Simulation summary

| Compound | Symmetry | Case | Method | Remark | Result |
|---|---|---|---|---|---|
| ScBiO4 | #65 | (010) biaxial strain, ε = -0.5% | LDA | - | total energy per atom referenced to zero strain 0.951 meV per atom; mean in-plane normal stress in the tension-positive convention -2.466 GPa |
| Ga6TeSe2S3 | P3m1 | +1% uniaxial strain along [1-100] | BEEF-vdW | doubtful: the cells may differ in a second way, such as a distortion that only some of them made, so their differences needn't come from the stated change | total energy per atom referenced to zero strain 0.355 meV per atom |
| Co2Al3 | P-3m1 | +2% biaxial strain in the (11-20) plane | MACE-MPA-0 (machine-learned potential) | - | total energy per atom referenced to zero strain 8.728 meV per atom; mean in-plane normal stress in the tension-positive convention 4.891 GPa |
| Ti5Ru6 | Immm | +1% biaxial strain in the (100) plane | PET-OMAD-S (machine-learned potential) | - | total energy per atom referenced to zero strain 2.323 meV per atom; mean in-plane normal stress in the tension-positive convention 2.552 GPa |
| vanadium(IV) oxide(R) | - | -0.75% axial strain in the [110] direction | MACE-MPA-0 (machine-learned potential) | - | total energy per atom referenced to zero strain 0.557 meV per atom; uniaxial stress (tension positive) -2.265 GPa |
| Cs2InF5 | #123 | (001) biaxial strain, ε = +0.75% | SevenNet-0 (machine-learned potential) | - | total energy per atom referenced to zero strain 0.250 meV per atom; mean in-plane normal stress in the tension-positive convention 0.210 GPa |
| orthorhombic nickel monogermanide | - | (001)-plane biaxial strain: +2%, cell clamped out of plane | PET-OMAD-S (machine-learned potential) | - | total energy per atom referenced to zero strain 10.90 meV per atom; mean in-plane normal stress in the tension-positive convention 6.329 GPa |
| Cd6S2SeTe3 | Cm | +2% biaxial strain in the (001) plane, other dimensions held | GGA-PBEsol | - | total energy per atom referenced to zero strain 7.293 meV per atom; mean in-plane normal stress in the tension-positive convention 1.949 GPa |
| V2CoGa | #71 | +3.38% [001]/[010] shear strain | MACE-MPA-0 (machine-learned potential) | doubtful: it relaxed to a cell whose proportions differ from the given one's by over 8% | total energy per atom referenced to zero strain 4.002 meV per atom; shearing stress 2.951 GPa |
| TaNbW6 | #123 | (001)-plane biaxial strain: +3%, cell clamped out of plane | GGA-PBEsol | - | total energy per atom referenced to zero strain 54.09 meV per atom; mean in-plane normal stress in the tension-positive convention 18.02 GPa |
| TiRh3 | Pm-3m | +1.8% shear strain between [110] and [001] | PET-MAD-S 1.6 (machine-learned potential) | - | total energy per atom referenced to zero strain 2.391 meV per atom; shearing stress 3.002 GPa |
| triiron silicide | #225 | -1.2% axial strain in the [001] direction | HSE | doubtful | total energy per atom referenced to zero strain -30.65 meV per atom; uniaxial stress (tension positive) 11.35 GPa |
| CuFeBr2I2 | #1 | (010)-plane biaxial strain: +2%, cell clamped out of plane | PET-OMat-S (machine-learned potential) | - | total energy per atom referenced to zero strain 1.469 meV per atom; mean in-plane normal stress in the tension-positive convention 0.305 GPa |
| In2Si2O7 | C2/m | -4.5% biaxial strain in the (010) plane | GGA-PBEsol | - | total energy per atom referenced to zero strain 37.47 meV per atom; mean in-plane normal stress in the tension-positive convention -10.65 GPa |
| KReF6 | #225 | +2% axial strain in the [110] direction | PET-OMat-S (machine-learned potential) | - | total energy per atom referenced to zero strain 0.190 meV per atom; uniaxial stress (tension positive) 0.114 GPa |
| Mg2Pb5S5Se2 | #8 | uniaxial ε_[010] = -3%, ε_⊥ = 0 | GGA-PBEsol | - | total energy per atom referenced to zero strain 7.149 meV per atom; uniaxial stress (tension positive) -3.131 GPa |